Computed values

zinc-blende GaP, interstitial H (Hᵢ), spin state with total moment 0 μB for defect charge +1 and 1 μB for defect charge 0, metastable form of the defect at charge +1 by hybrid DFT (HSE06) (remark: one charge is never the lowest (negative U); such barriers missed their lab check, and real ones can be far lower) → non-radiative electron-capture barrier by Marcus theory, starting from charge state +1 0.29 eV, classical barrier to hole trapping by the defect in charge state 0, from configuration-coordinate curves 0.75 eV, Marcus barrier for valence-band hole capture by the 0 charge state 0.39 eV
alpha-quartz SiO₂, S–Zr defect pair (S_O–Zr_Si), spin state with total moment 0 μB for defect charge +2 and 1 μB for defect charge +1, metastable form of the defect at charge +1 by DFT (r2SCAN) (remark: it has rearranged away from the named sites; the carrier changes its orbital on the way; one vibration describes it poorly; from an extrapolated curve; such barriers missed their lab check, and real ones can be far lower) → non-radiative electron-capture barrier by Marcus theory, starting from charge state +2 0.89 eV, Marcus barrier for valence-band hole capture by the +1 charge state 0.47 eV
zinc-blende SiC, substitutional Rh on the Si site (Rh_Si), total magnetization (μB): 0 for q = +1, 1 for q = 0 by HISS (remark: the carrier changes its orbital on the way; such barriers missed their lab check, and real ones can be far lower) → non-radiative electron-capture barrier by Marcus theory, starting from charge state +1 0.19 eV, classical barrier to hole trapping by the defect in charge state 0, from configuration-coordinate curves 2.22 eV, Marcus barrier for valence-band hole capture by the 0 charge state 1.76 eV
diamond cubic Si in Fd-3m, Au on Si's site next to interstitial Si, net spin 0 μB at charge +1 and 1 μB at charge 0 by HISS (remark: it has rearranged away from the named sites; one charge is never the lowest (negative U); other motions may carry the capture; one vibration describes it poorly; from an extrapolated curve; such barriers missed their lab check, and real ones can be far lower) → Marcus barrier for valence-band hole capture by the 0 charge state 1.86 eV